Calculated properties

crystal & system & theory & remark & interatomic distance from I averaged over its first nearest neighbors (1NN) [Å] & magnitude of the I off-centring from the lattice site [Å] & mean undoped-host bond length at the substitution site [Å] \\
\hline
I-doped 2H-MoSe$_{2}$ (P63/mmc, 6.25% of Se sites substituted, 2.0×10²¹ cm⁻³) & bulk, supercell model with neutral dopants, fixed undoped r2SCAN+rVV10 lattice, Wyckoff site symmetry 3m & r2SCAN+rVV10 & not checked against measurements & 2.780 & 0.25 & 2.530 \\